Simulation summary

At the r2SCAN ΔSCF on r2SCAN+rVV10 geometries level, a Hf atom (in C12H33HfN4, which has no bond to the surface; bonded to 4 N) of reacted Hf(NEtMe)4 (turned into C12H33HfN4 (with H from the slab, with no bond to the surface)) on Ru(0001), with a full layer of H in fcc hollows (coverage 0.63 per nm²) (remark: not checked against measurements; other products may be lower; less sure for a transition metal in a compound) shows an initial-state part of the Hf 4f7/2 shift (relative to Hf bonded to 4 N in gaseous Hf(NEtMe)4, after adding the adsorbate-free surface's work function) of 2.58 eV.